DFT results

When Sc (single atom) / free-standing pristine hexagonal SiO2 bilayer is calculated with RPBE on r2SCAN+rVV10 geometries (remark: not checked against measurements; assumes that the spin changes freely), the barrier to cross the sheet from its landing position is 1.17 eV. We ran RPBE on r2SCAN+rVV10 geometries on one antimony atom on free-standing graphene with a six-atom hole (one ring) whose 6 rim atoms are replaced by oxygen (remark: not checked against measurements; assumes that the spin changes freely) and found that its barrier to cross the sheet from its landing position is 1.35 eV. We ran RPBE on rev-vdW-DF2 geometries on single Hf atom on free-standing ML 1H-TaS2 with one empty S column (remark: not checked against measurements) and found that its barrier to cross the sheet from its landing position is 2.41 eV. We ran r2SCAN+rVV10 on one Ti atom on free-standing monolayer 1H-WS2 with two S vacancies, one in each face and as close as they can be (remark: not checked against measurements) and found that its barrier to cross the sheet from its landing position is 4.37 eV. We ran r2SCAN+rVV10 on a single W atom on free-standing graphene with a 3-atom vacancy cluster (trivacancy) (remark: not checked against measurements; may not be converged; leaving the opening costs more) and found that its barrier to cross the sheet from its landing position is 0.22 eV. When Na adatom on free-standing graphene with a divacancy having 4 edge C atoms substituted by O is calculated with r2SCAN+rVV10 (remark: not checked against measurements), the barrier to cross the sheet from its landing position is 0.97 eV. We ran rev-vdW-DF2 on r2SCAN+rVV10 geometries on a single K atom on unsupported monolayer hexagonal BN with a six-atom ring hole passivated by 6 H, one per rim atom (remark: not checked against measurements) and found that its barrier to cross the sheet from its landing position is 1.70 eV. We ran rev-vdW-DF2 on r2SCAN+rVV10 geometries on one Sb atom on a perfect, vacancy-free 1H-MoTe2 ML sheet (freestanding) (remark: not checked against measurements) and found that its barrier to cross the sheet from its landing position is 2.80 eV. We ran RPBE on r2SCAN+rVV10 geometries on single Mn atom on suspended monolayer h-BN with a B monovacancy, 6% biaxial tension applied (remark: not checked against measurements) and found that its barrier to cross the sheet from its landing position is 0.03 eV. When an isolated Zn adatom on free-standing graphene containing a Stone-Wales defect is calculated with rev-vdW-DF2 on r2SCAN+rVV10 geometries (remark: not checked against measurements), the barrier to cross the sheet from its landing position is 5.96 eV. We ran rev-vdW-DF2 on r2SCAN+rVV10 geometries on one Y atom on defect-free freestanding single-layer 1T-TiS2 (remark: not checked against measurements) and found that its barrier to cross the sheet from its landing position is 3.17 eV. We ran rev-vdW-DF2 on r2SCAN+rVV10 geometries on isolated Ir atom on substrate-free 1H-MoSe2 single layer with two side-by-side through-thickness Se divacancies (remark: not checked against measurements; leaving the opening costs more) and found that its barrier to cross the sheet from its landing position is 0.41 eV. When one Pd atom on defect-free freestanding single-layer 1T-SnS2 is calculated with HSE06+rVV10 on r2SCAN+rVV10 geometries (remark: not checked against measurements), the barrier to cross the sheet from its landing position is 2.08 eV. When Ti single atom on pristine GaS monolayer, free-standing is calculated with RPBE on r2SCAN+rVV10 geometries (remark: not checked against measurements; a trap on the path costs more to leave; the highest hop lies on one face, not in the crossing), the barrier to cross the sheet from its landing position is 0.01 eV. We ran HSE06-D3(BJ) on r2SCAN+rVV10 geometries on one sulfur atom on suspended graphene containing a single carbon vacancy (remark: r2SCAN+rVV10 missed the one such barrier measured; only between two bound sites, not for getting free; partly strain, at r2SCAN+rVV10's lattice constant) and found that its Ea for sheet penetration from the landing site is 2.43 eV. We ran HSE06+rVV10 on r2SCAN+rVV10 geometries on one Na atom on free-standing monolayer 1T-HfS2 with two S vacancies, one in each face and as close as they can be (remark: not checked against measurements) and found that its barrier to cross the sheet from its landing position is 2.56 eV and its permeation barrier across the sheet, referenced to the lowest-energy site is 2.47 eV.